tetragonal BaFe2As2 [I4/mmm], (101) surface, 7.5 Å film
functional: PBE
remark: doubtful: it includes the strain energy of another functional's geometry
surface energy: 1.10 J/m²

Ge5Si3 [R3m, No. 160]
functional: PBEsol
a-axis length: 3.954 angstrom
length of lattice vector c: 38.65 angstrom

WMo2ReS8 [Pm, No. 6]
functional: PBE+D3(BJ)
a-axis length: 6.258 angstrom
lattice parameter b: 3.134 angstrom
length of lattice vector c: 10.90 angstrom
mass per unit volume: 6.633 g/cm³
average distance from each atom to its closest neighbor: 2.392 angstrom
conventional unit-cell parameter β: 106.6 deg

Rb2AgInBr6 [Fm-3m, No. 225]
functional: MACE-MPA-0 (machine-learned potential)
average volume per atom: 34.7 Å^3/atom

TaNb4N5 [Amm2, No. 38], substitutional Zr on the Nb site (site 1 of 4), 12.5% Zr doping
functional: PBEsol
a-axis length: 2.862 angstrom
lattice parameter b: 2.947 angstrom
length of lattice vector c: 25.54 angstrom
avg. dopant–NN distance (6 neighbors): 2.258 angstrom
relative change in volume per atom: 1.159 %

CoCu4 [C2/m, No. 12], (100) slab, 7.3 Å thin film
functional: WC
magnetic moment per atom: 0.31 Bohr magnetons per atom

Al3InGa2N6 [P1]
functional: PBE
mass per unit volume: 4.917 g/cm³
average distance from each atom to its closest neighbor: 1.930 angstrom
a-axis length: 5.225 angstrom
lattice parameter b: 5.592 angstrom
length of lattice vector c: 5.594 angstrom
Ga–neighbour distance averaged over the 4 closest atoms: 1.978 angstrom

Fe2CoNi [P4/mmm]
functional: MACE-MPA-0 (machine-learned potential)
E_f: 0.00 eV/atom

TaMo, (010)-oriented film, thickness ≈ 14 Å, indexed as {110} in the underlying cubic cell, Nb substituted for the outermost Ta
functional: PBEsol
electronic DOS in a window of about ±0.2 eV centered on the Fermi energy: 0.766 states/eV per atom

SiGe4C [Cm]
functional: PBEsol
mass per unit volume: 4.887 g/cm³
average distance from each atom to its closest neighbor: 2.162 angstrom
a-axis length: 19.59 angstrom
lattice parameter b: 3.572 angstrom
length of lattice vector c: 6.847 angstrom
conventional unit-cell parameter β: 110.3 deg

In2SbBi [P4mm, No. 99], two-dimensional crystal, 2-layer stack
functional: PBE+D3(BJ)
remark: doubtful
cleavage energy E_cl: 1.01 J/m²

CsI, (001)-oriented film, ~12 Å thick
functional: rSCAN
ionization potential: 5.71 eV

Cd2TiSnO6 [R3, No. 146]
functional: MACE-MPA-0 (machine-learned potential)
G_Hill: 39.30 GPa
isotropic Young's modulus in the Voigt–Reuss–Hill (VRH) scheme: 107.5 GPa
Γ-point frequency of the computational cell's topmost phonon branch: 621.2 cm^-1
Poisson's ratio ν_H in the Hill approximation: 0.367
polycrystalline P-wave velocity: 5.469 km/s
polycrystalline transverse sound velocity: 2.504 km/s

orthorhombic TiNiSi [Pnma]
functional: LDA
electronic DOS in a window of about ±0.4 eV centered on the Fermi energy: 0.535 states/eV per atom

Cd2SSe [P4/mmm, No. 123], (110) slab, 5.5 Å thin film
functional: PET-OMAD-S (machine-learned potential)
surface energy: 0.25 J/m²

MnReS4 [P-1, No. 2]
functional: PBE+D3(BJ)
m_h* (harmonic average over directions): 1.328 m0

monoclinic ZrO2 [P21/c], (001) surface, 10.4 Å film
functional: PBE
ionization potential: 7.01 eV

MoSSe [Cm, No. 8], two-dimensional crystal, 2-layer stack
functional: LDA
remark: doubtful
ionization potential: 4.82 eV

β-Si3N4 [P63/m, No. 176], neutral Si interstitial, Si-rich case, periodic cell with 28 atoms
functional: PBEsol
ΔE_f: 5.94 eV

NbMoSe4 [Pmmn, No. 59], two-dimensional crystal, 2-layer stack
functional: PBE+D3(BJ)
electronic DOS in a window of about ±0.2 eV centered on the Fermi energy: 0.636 states/eV per atom

Al3P2As [P3m1]
functional: PET-OMat-S (machine-learned potential)
bulk modulus: 77 GPa

HfPtSe3Te [Pm, No. 6]
functional: PET-MAD-S 1.6 (machine-learned potential)
remark: doubtful: it includes the strain energy of another functional's geometry
E_f: -0.81 eV/atom

NiAs, (11-20)-oriented film, around 7 angstroms thick, outermost nickel swapped out for cobalt
functional: PBE
average distance from each atom to its closest neighbor: 2.319 angstrom
thickness t measured between outermost atomic centres: 5.776 angstrom
nearest-neighbour distance from a substitution site to the rest of the slab: 2.256 angstrom

Co3Fe [Pm-3m, No. 221], (111) slab, 8.0 Å thin film
functional: PBEsol
work function φ: 5.16 eV